Computed values

| compound | space group | case | method | result |
|---|---|---|---|---|
| Au3CuAg2 | C2/m | -1.5% uniaxial strain along [010] | r2SCAN | frequency of the lowest Γ-point optical mode (negative values denote imaginary frequencies) 62.21 cm⁻¹ |
| Sn2Zn2SSe3 | R3m | - | PBEsol | frequency of the lowest Γ-point optical mode (negative values denote imaginary frequencies) -25.19 cm⁻¹ |
| VPt | P4/mmm | +1% biaxial strain in the (001) plane | HSE06 | frequency of the lowest Γ-point optical mode (negative values denote imaginary frequencies) 174.1 cm⁻¹ |
| HfSn2S5Se | Cm | uniaxial strain ∥ [001]: -1.5% | r2SCAN+D3(BJ) | frequency of the lowest Γ-point optical mode (negative values denote imaginary frequencies) 37.60 cm⁻¹ |
| Na2Cs | P63/mmc | - | PET-OMAD-S (machine-learned potential) | frequency of the lowest Γ-point optical mode (negative values denote imaginary frequencies) 19.82 cm⁻¹ |
| HfSn3S6Se2 | R-3m | - | PBEsol | frequency of the lowest Γ-point optical mode (negative values denote imaginary frequencies) 33.64 cm⁻¹; orientation-averaged phonon thermal conductivity at room temperature 2.495 W/(m·K); c-axis lattice thermal conductivity at room temperature 3.134 W/(m·K); average lattice thermal conductivity of the isotopically pure crystal at room temperature 2.515 W/(m·K) |
| Rb4HClBr2 | P2/m | uniaxial strain ∥ [001]: -2% | HSE06 | frequency of the lowest Γ-point optical mode (negative values denote imaginary frequencies) 35.43 cm⁻¹ |
| Ga5PAs4 | I-4m2 | +1.6% (001) biaxial strain | r2SCAN | frequency of the lowest Γ-point optical mode (negative values denote imaginary frequencies) 65.63 cm⁻¹ |